Computed values

Q: What does r²SCAN give for an O atom (bonded to 2 Ga and 1 Zn; 3.13 Å from the defect) at an O vacancy (charge +2; the missing O was bonded to 1 In, 1 Ga and 2 Zn; nearest metals Zn at 2.1 Å, In at 2.2 Å, Zn at 2.3 Å, Ga at 2.6 Å and Ga at 3.6 Å) in amorphous InGaZnO4 (cooled at 3 K/ps) (remark: not checked against measurements; a learned potential made the glass; includes a lasting rearrangement of the glass; without the cell's charged background, about 0.2 eV higher per unit of positive charge; with the core hole its sign may differ)?
A: The initial-state O 1s core-level binding energy shift relative to the O average in the defect-free film is 0.54 eV and the O 1s binding energy shift in the initial-state approximation, relative to the same atom without the defect is 0.31 eV.